r2SCAN ΔSCF on r2SCAN+rVV10 geometries predicts that a surface Y atom (bonded to 5 O; 1.4 Å below the adsorbate-free surface's top heavy atom) beside the adsorbed product of the step O-H* + HfCl4 → O-HfCl3* + HCl on hydroxylated cubic bixbyite Y2O3(111) (3.1 bridging OH/nm²) (surface coverage 0.52 nm⁻²) (remark: its lab check passed, but had no case like this; the product may have lower forms; less sure for a transition metal in a compound) has an Y 3d5/2 binding energy shift relative to the substrate peak of 0.36 eV, an Y 3d5/2 XPS shift due to initial-state effects, measured from the substrate's own peak of 0.32 eV and a final-state contribution to the Y 3d5/2 core-level shift relative to the substrate peak of 0.04 eV.
HSE06-D3(BJ)//r2SCAN+rVV10 gives the etch step HCl(g) → Cl (on 1 Al) + H (on 1 O) (HCl splitting its H-Cl bond, starting over Al and O) on clean α-Al2O3(0001) (1.37 nm² surface cell) (remark: not checked against measurements) a reaction energy referenced to the separated reactants of -2.28 eV.
RPBE//rev-vdW-DF2 gives cyclo[CCCCHCHCH] adsorbed on Rh(211) (remark: the same calculation in rev-vdW-DF2 missed its lab check) an energy of formation from CH4(g) and H2(g) of 8.04 eV.
rev-vdW-DF2//r2SCAN+rVV10 gives the reaction N-H* + MoOCl4 → N-MoOCl3* + HCl on amorphous Si2N2O surface model with NH2, OH and NH groups at respective areal densities of 1.7, 3.4 and 3.4 nm⁻² (1.18 nm² supercell) (remark: r2SCAN+rVV10 missed its lab check on barriers; a lower path may exist; its edge-sharing tetrahedra may be unusually reactive; its electronic state is in doubt; one patch of a glass that a learned potential made; other bonds change too; the slab has a lower form) an activation energy from the adsorbed state of 0.83 eV and a ΔETS (vs. separated reactants) of -0.13 eV.
HSE06 hybrid DFT gives an Ir dopant on a Ti site (IrTi) in rutile TiO2 a zero-phonon line for electron capture in charge state +1 of 1.87 eV, a Franck-Condon shift dFC for capture of an electron by a center of charge +1 of 0.68 eV, a mean energy of the phonons coupled to electron capture by a center of charge +1 of 84 meV, a lower limit of the Huang-Rhys parameter for electron capture at q = +1 of 8.1, a classical electron capture barrier ΔEb (initial charge +1) of 0.52 eV and a luminescence peak if a centre of charge +1 captures an electron radiatively of 1.19 eV.
transition-state theory on HSE06-D3(BJ)//r2SCAN+rVV10 gives the reaction O-[C3H9Si]* + MoO2Cl2 → O-MoOCl2(O[C3H9Si])* at a full inhibitor layer of (dimethylamino)trimethylsilane (bound by SiMe3(NMe2) + H* → SiC3H9* + C2H7N; 2.7 per nm²) on amorphous WO3 surface bearing 4.1 OH groups per square nanometer, a model of the native oxide on W metal (10 Pa gas pressure, 1.46 nm² cell) (remark: not checked against measurements; one patch of a glass that a learned potential made; with estimated vibrations) a lg(k/s⁻¹) for the reaction starting from the adsorbed state, 400 °C of -3.0.
ωB97X-D3(BJ) gives gaseous Hf(NEtMe)2 (name: bis(ethylmethylamido)hafnium) a distance from the hafnium centre to a ligand nitrogen atom of 2.038 angstrom and a N–Hf–N angle of 127 deg.
PBE0-D3(BJ)//ωB97X-D3(BJ) predicts that the gas-phase ion-pair formation e⁻ + Ta(NtBu)Br → TaBr⁻ + NtBu⁺ (rearranged) + e⁻ (remark: not checked against measurements; a ground state's spin is unsure) has a 0 K thermochemical limit for the reaction of 10.59 eV.
binary-encounter-Bethe (BEB) theory on Hartree-Fock orbitals with an ωB97M-V threshold gives gaseous GeF(OH)3 (name: fluorotrihydroxygermane) (remark: not checked against measurements) a 200 eV total electron ionisation (EI) cross-section of 7.32 Å², a 500 eV total electron ionisation (EI) cross-section of 4.67 Å² and a 1000 eV total electron ionisation (EI) cross-section of 2.92 Å².
r2SCAN on HSE06 geometries predicts that the O–N complex (O_i–N_i) in 4H-SiC (No. 186) (4H polytype, charge +2, spin 1/2, about Cs symmetry, nucleus: C with 4 Si at 1.77 to 1.91 Å, 2.78 Å from the atom with the most spin, mean of 2 alike) (remark: in a test radical the isotropic part was over 25% off the all-electron value) has a ¹³C Fermi contact term a of 18.7 MHz and an axial component b of the carbon-13 hyperfine tensor (A∥ = a + 2b) of 3.02 MHz.
RPBE//rev-vdW-DF2 predicts that the reaction Ru(Me-amd)* → Ru* + Me-amd* on Ru(0001) (Me-amd: N,N'-dimethylacetamidinate) (remark: this method puts whole depositions too far uphill) has an energy change of the surface reaction, each species adsorbed on its own of -0.21 eV.
a collision-limit estimate on PBE0-D3(BJ) predicts that the gas-phase reaction AgCl(CO) → AgCl + CO (remark: not checked against measurements) has a log10 of an upper bound on the high-pressure rate constant in s⁻¹ at 200 °C of 4.8, a log10 of an upper bound on the high-pressure rate constant in s⁻¹ at 300 °C of 7.0 and a log10 of an upper bound on the high-pressure rate constant in s⁻¹ at 400 °C of 8.6.
PBEsol on r2SCAN geometries gives an extra ruthenium atom in CH2-bridged organosilicate glass (SiCOH) with a CH2 bridge fraction of 0.25 (averaged over the lowest-energy site in each cell) (remark: not checked against measurements; the glass is a bond-switching model; this method may prefer other sites) a donor level (0/+1) above Ev of 1.05 eV and an acceptor level (-1/0) above Ev of 3.40 eV.
r2SCAN+rVV10//rev-vdW-DF2 gives the reaction AlH(N(CH3)3)* → Al(N(CH3)3)* + H* on Al/Co-terminated CoAl(110) (remark: the same calculation in rev-vdW-DF2 missed its lab check; the slab's lower magnetic state isn't used) a forward barrier Ea,fwd, referenced to the adsorbed reactant of 0.05 eV.
rev-vdW-DF2 gives the reaction TiCl4* + H* → TiCl3* + HCl* on N/Ti-terminated TiN(100) (remark: this method missed its lab check; the saddle is only one stage's, and another may be higher; freeing the products takes more than this barrier; DFT didn't follow the whole path; a reactant or product has no intact minimum) an Ea relative to separately adsorbed reactants of 2.03 eV.
a collision-limit estimate on CCSD(T)//PBE0-D3(BJ) with Lindemann falloff predicts that the gas-phase reaction Al(EtCp)I2 → Al(cyclo[C(CH2)CHCHCHCH])I2 + CH3 (remark: not checked against measurements) has an upper-limit log10 k (k in s⁻¹) at 300 °C with 100 Pa of N2 as bath gas of -11.2.
RPBE//rev-vdW-DF2 predicts that the reaction Si3H8* → SiH3SiH2* + SiH3* on Si-terminated C54-TiSi2(111) precovered with 8.8 Si per nm² (surface cell area 1.36 nm²) (remark: the reactant is unbound in this method, so this means little) has a forward barrier Ea,fwd, referenced to the adsorbed reactant of 1.05 eV.
ωB97M-V//r2SCAN+rVV10 gives the reaction Al(Me2amd)* + F* + H(Me2amd)(g) → Al(Me2amd)2* + HF(g) (Me2amd = N,N'-dimethylacetamidinate) at a top Al atom (originally bonded to 5 F) on five-coordinate site of α-AlF3(01-12) (1.92 nm² surface cell) (remark: not checked against measurements; a state may be metastable) a reaction energy of ligand uptake of 1.87 eV.
HSE06 hybrid DFT predicts that oxygen-deficient tetragonal Hf0.5Zr0.5O2 (P42/nmc), 4.69% of O sites vacant with no charge compensation (fully relaxed, single Hf16Zr16O61 SQS) (remark: not checked against measurements) has a short lattice constant of the pseudocubic cell of 5.057 angstrom, an intermediate-length cell edge in the pseudocubic setting of 5.059 angstrom and a longest pseudocubic lattice parameter of 5.177 angstrom.
PBEsol + Boltzmann transport with a constant relaxation time predicts that L21 LuCu2In (r2SCAN-relaxed structure) (remark: the same calculation in r2SCAN missed its lab check on Hall coefficients for a constant mean free path; the mean Hall coefficient's sign depends on the scattering that is assumed) has an ordinary RH (295 K, B → 0) of -0.038 ×10⁻¹⁰ m³/C.
rev-vdW-DF2 + harmonic transition-state theory gives H diffusion into the Mo(110) surface (the most weakly bound atom of an adsorbed layer of 14.3 H atoms/nm² (8 per cell), with the others left on the surface, from its most stable site up to 2.15 Å deep to that 2.15 to 4.3 Å deep, no tunneling) (remark: not checked against measurements) a log₁₀ k (T = 200 °C, k in s⁻¹) of 8.7, a log₁₀ k (T = 300 °C, k in s⁻¹) of 9.5 and a log₁₀ k (T = 400 °C, k in s⁻¹) of 10.1.
PBEsol with a finer k-mesh on r2SCAN+rVV10 geometries gives a short-circuited Al(111)/wurtzite Al0.67Sc0.33N(0001)/Al(111) capacitor (single-domain film of 12 cation layers, minority cations ordered in zigzag chains, sharp interfaces, fcc Al electrodes strained to the film lattice) (remark: the same calculation in r2SCAN+rVV10 missed its lab check; an electrode reconstructed; includes any change in the interface's bonding) an n-type SBH difference between polarization states (away from minus toward the electrode) of -0.18 eV.
r2SCAN meta-GGA gives an In atom (bonded to 6 O; 3.83 Å from the defect) at an O vacancy (charge +2; the missing O was bonded to 1 In, 1 Ga and 2 Zn; nearest metals In at 2.3 Å, Zn at 2.4 Å, Zn at 2.5 Å, Ga at 2.8 Å and Zn at 3.4 Å) in reduced-density amorphous InGaZnO4 (ρ = 5.24 g cm⁻³) (remark: not checked against measurements; a learned potential made the glass; without the cell's charged background, about 0.2 eV higher per unit of positive charge; with the core hole its sign may differ) an In 1s XPS binding energy shift (initial-state approximation) referenced to the mean of all In sites in the defect-free film of 0.52 eV and a change in the atom's initial-state In 1s binding energy on introducing the defect of 0.35 eV.
ωB97M-V//ωB97X-D3(BJ) predicts that the gas-phase dissociation MoOCl(NMe2)⁺ → MoCl(NMe2) + O⁺ (remark: not checked against measurements) has an E_diss at 0 K of 12.74 eV.
CCSD(T)//ωB97X-D3(BJ) gives dissociative electron attachment to gas-phase HfF2(NH3) yielding HfF(NH3)⁻ + F (remark: not checked against measurements; the spin-orbit correction may lower a closed shell slightly too much; a ground state's spin is unsure) a 0 K thermochemical limit for the reaction of 6.60 eV.
PBE0-D3(BJ) on r2SCAN+rVV10 geometries predicts that the reaction Si-H + H2O → Si-OH + H2 of one molecule with one Si-H bond in a-Si:H with 10 at.% H (H12Si108 model) (arithmetic mean across 3 typical bonds) (remark: barely checked against measurements; a learned potential made the glass; some cells of the glass have a lower form; probably about 0.2 eV too low, to judge by coupled cluster on molecules) has a TS energy (relative to the isolated molecule and bare glass) of 1.54 eV.
LAK on r2SCAN geometries predicts that an In atom (bonded to 6 O; 3.67 Å from the defect) at an O vacancy (charge +2; the missing O was bonded to 3 In and 1 Zn; nearest metals In at 2.4 Å, In at 2.5 Å, In at 2.6 Å, Zn at 2.8 Å and In at 3.5 Å) in amorphous phase of In-Ga-Zn-O with 3:1:2 cation stoichiometry (remark: such values missed their lab check, which had only other elements; a learned potential made the glass) has a ¹¹⁵In quadrupolar coupling constant C_Q of -103 MHz.
HSE06 hybrid DFT predicts that wurtzite AlN with Be on 4.17% of the cation sites and Si on 4.17% of the cation sites (stress-free, one quasi-random Al44Be2Si2N48 cell) has a piezoelectrically stiffened longitudinal sound velocity along the c axis of 11.18 km s⁻¹.
B2GP-PLYP-D3(BJ)//ωB97X-D3(BJ) predicts that gas-phase ion-pair production with cation rearrangement (e⁻ + SnH3(NiPr2) → SnH3⁻ + NiPr2⁺ + e⁻) (remark: not checked against measurements) has a 0 K thermochemical limit for the reaction of 5.80 eV.
ωB97M-V//r2SCAN+rVV10 predicts that HfCl4 adsorbed on a full inhibitor layer of butylphosphonic acid (bound by BuPO3H2 + OH* → PC4H10O3* + H2O; 4.5 per nm²), less one molecule per cell, on hydroxylated ZrO2(-111) in the monoclinic phase, with 4.5 bridging OH/nm² (1.33 nm² supercell) (remark: not checked against measurements; a better pose may have been missed; includes a rearrangement of the surface; the reference layer relaxed to a lower form) has an E_ads of the molecule (negative = bound) of -0.52 eV.
PBE0-D3(BJ)/SMD//B3LYP-D4 gives the aqueous cleavage of the Ge-Ge bond of Ge(GeH3)(OH)2-GeH3 (a cluster model of germanium) by acid hydrolysis with H3O⁺ (3 additional explicit water molecules, 1 M etchant, direct pathway without adduct formation) (remark: this method missed its lab check; probably too high, as the hydronium must stay beside the bond; ωB97M-V's barriers for Ge and SiGe are far above those from measured etch rates) a Gibbs free energy barrier at 25 °C (largest rise from the reactants or any preceding minimum) of 170.7 kJ/mol and a decadic logarithm of the Eyring–Polanyi rate per bond in s⁻¹ at 25 °C with etchant at 1 mol dm⁻³ of -17.1.
PBE0-D3(BJ)//ωB97X-D3(BJ) gives the gas-phase dissociative ionization e⁻ + IrOBr4 → IrOBr3⁺ + Br + 2 e⁻ (remark: not checked against measurements) a 0 K thermochemical limit for the reaction of 10.42 eV.